First-principles data

holmium oxide telluride (Ho2O2Te) (No. 139) by r2SCAN+rVV10 → volumetric mass density 8.81 g/cm3, energy relative to competing phases -136 meV atom⁻¹
KHfNbN3 (No. 129) by DFT-r2SCAN → volumetric mass density 6.63 g/cm3, energy relative to competing phases 122 meV atom⁻¹, cohesive energy 5.91 eV per atom, density of states at the Fermi energy 0.45 per eV per atom
Pb15NiS32 (No. 5) by DFT-HSE06 → volumetric mass density 6.13 g/cm3, energy relative to competing phases 89 meV atom⁻¹
niobium(IV) telluride (NbTe2) (No. 194) by r2SCAN+rVV10 → volumetric mass density 6.89 g/cm3, energy relative to competing phases -49 meV atom⁻¹, cohesive energy 4.43 eV per atom, density of states at the Fermi energy 0.31 per eV per atom; vs observed: NbTe2 (C2/m): density = 7.62 g/cm³
WRe4C3 (No. 187) by DFT-PBEsol → volumetric mass density 18.01 g/cm3, energy relative to competing phases 13 meV atom⁻¹, density of states at the Fermi energy 0.22 per eV per atom
Rb2Si3O7 (No. 166) by DFT-r2SCAN → volumetric mass density 4.17 g/cm3, energy relative to competing phases 96 meV atom⁻¹, cohesive energy 5.64 eV per atom
Sr3Mg4Sn4 (No. 71) by DFT-r2SCAN → volumetric mass density 4.44 g/cm3, energy relative to competing phases -7 meV atom⁻¹, cohesive energy 2.90 eV per atom, density of states at the Fermi energy 0.13 per eV per atom
Ba2LaSbO6 (C2/m) by DFT-r2SCAN → volumetric mass density 6.49 g/cm3, energy relative to competing phases -78 meV atom⁻¹, cohesive energy 5.62 eV per atom
Zr5IrTe3 (C2/m) by DFT-r2SCAN → volumetric mass density 7.96 g/cm3, energy relative to competing phases 58 meV atom⁻¹, cohesive energy 5.60 eV per atom, density of states at the Fermi energy 0.75 per eV per atom
AgVF6 (R-3) by DFT-r2SCAN → volumetric mass density 4.61 g/cm3, energy relative to competing phases 22 meV atom⁻¹, cohesive energy 4.12 eV per atom
Cu2CdGeO4 (No. 15) by DFT-r2SCAN → volumetric mass density 6.40 g/cm3, energy relative to competing phases 51 meV atom⁻¹, cohesive energy 4.18 eV per atom
alpha-BaZr(PO4)2 (No. 12) by DFT-r2SCAN → volumetric mass density 3.85 g/cm3, energy relative to competing phases -13 meV atom⁻¹, cohesive energy 6.18 eV per atom